Sr2GeTe2S2 in #11 by r2SCAN+rVV10 => bulk modulus K 36 GPa
ScYSe3 in #63 by r2SCAN meta-GGA => bulk modulus K 75 GPa
Y5Sb4S in #87 by r2SCAN meta-GGA => bulk modulus K 68 GPa
InAu2Mg3 in #26 by r2SCAN meta-GGA => bulk modulus K 62 GPa
Ga3Nb2 in #83 by r2SCAN meta-GGA => bulk modulus K 146 GPa
LaMn4Al8 in I4/mmm by r2SCAN meta-GGA => bulk modulus K 88 GPa
PaC in Fm-3m by r2SCAN+rVV10 => bulk modulus K 182 GPa
Li2RuO3 in C2/m by r2SCAN meta-GGA => bulk modulus K 130 GPa
SrMgNi(PO4)2 in P-1 by r2SCAN+U => bulk modulus K 82 GPa
Na3SiTe3 in #14 by r2SCAN meta-GGA => bulk modulus K 19 GPa
wolframite-type ScTaO4 in P2/c by r2SCAN+rVV10 => bulk modulus K 191 GPa
Fe2CrMgB4 in #47 by DFT (PBEsol) => bulk modulus K 191 GPa
AlHo2S in #63 by r2SCAN+rVV10 => bulk modulus K 84 GPa
Ca2BaP2 in #164 by r2SCAN+rVV10 => bulk modulus K 44 GPa
Al2TeSe2 in #9 by r2SCAN+rVV10 => bulk modulus K 35 GPa
PdScBC in #129 by r2SCAN meta-GGA => bulk modulus K 171 GPa
PbK in #142 by r2SCAN meta-GGA => bulk modulus K 13 GPa
GaTm2Si in #11 by r2SCAN meta-GGA => bulk modulus K 89 GPa
In4Pd3Li in #166 by r2SCAN meta-GGA => bulk modulus K 102 GPa
Zr4BN in #119 by r2SCAN meta-GGA => bulk modulus K 137 GPa
ZnSbO2Cl in P21/m by r2SCAN+rVV10 => bulk modulus K 52 GPa
GaMn5 in #65 by r2SCAN meta-GGA => bulk modulus K 86 GPa
InBi3Te6 in #8 by r2SCAN+rVV10 => bulk modulus K 30 GPa
Bi3In3Zr10 in #189 by r2SCAN meta-GGA => bulk modulus K 104 GPa
InHg2CuSe4 in #8 by r2SCAN+rVV10 => bulk modulus K 54 GPa
Sn5GaNiY2 in #38 by r2SCAN meta-GGA => bulk modulus K 72 GPa
B20 RuGe in #198 by DFT (PBEsol) => bulk modulus K 197 GPa
Hf2Se3 in Cc by r2SCAN meta-GGA => bulk modulus K 75 GPa
CdAlBiTe in Pca21 by r2SCAN meta-GGA => bulk modulus K 41 GPa
TlSn4Se8 in R-3m by r2SCAN+rVV10 => bulk modulus K 22 GPa
ZrS3 in P21/m by r2SCAN+rVV10 => bulk modulus K 43 GPa
MoFeLaCaO6 in #7 by r2SCAN+U => bulk modulus K 179 GPa